Simulation summary

## EuSc2Se4 (space group #62)
r²SCAN results
max. atomic-sphere spin moment m_s: 6.84 μ_B
relative energy of the lowest-lying non-altermagnetic spin structure (lowest altermagnet taken as zero): -0.4 meV per magnetic atom

## Sc2N (space group #186)
r²SCAN results
max. atomic-sphere spin moment m_s: 0.20 μ_B
average spin splitting within 1 eV below the valence band maximum: 0.029 eV
avg. spin splitting (CBM to CBM + 1 eV): 0.027 eV
largest transport spin polarization: 0.0 %
relative energy of the lowest-lying non-altermagnetic spin structure (lowest altermagnet taken as zero): 2.7 meV per magnetic atom

## FrAgPuSe3 (space group #63)
r2SCAN+rVV10 results
max. atomic-sphere spin moment m_s: 4.29 μ_B
relative energy of the lowest-lying non-altermagnetic spin structure (lowest altermagnet taken as zero): -20 meV per magnetic atom

## WMnIr2 (space group I4/mmm)
r²SCAN results
max. atomic-sphere spin moment m_s: 3.34 μ_B

## V4MoSn (space group #123)
r²SCAN results
max. atomic-sphere spin moment m_s: 1.67 μ_B

## Sr2LaMoO6 (space group C2/m)
r2SCAN+U results
max. atomic-sphere spin moment m_s: 0.53 μ_B

## Li3Ce2ThSe6 (space group #12)
r²SCAN results
max. atomic-sphere spin moment m_s: 1.09 μ_B

## CeNiAl4 (space group #63)
r²SCAN results
max. atomic-sphere spin moment m_s: 0.79 μ_B

## MnCmTeO6 (space group #15)
r2SCAN+U results
max. atomic-sphere spin moment m_s: 6.43 μ_B
relative energy of the lowest-lying non-altermagnetic spin structure (lowest altermagnet taken as zero): -2.2 meV per magnetic atom

## Hf2TaMn9 (space group #166)
r²SCAN results
max. atomic-sphere spin moment m_s: 3.17 μ_B

## Ac5Np2S12 (space group C2/m)
r2SCAN+rVV10 results
max. atomic-sphere spin moment m_s: 2.64 μ_B

## GdAg2InO4 (space group #164)
r²SCAN results
max. atomic-sphere spin moment m_s: 6.83 μ_B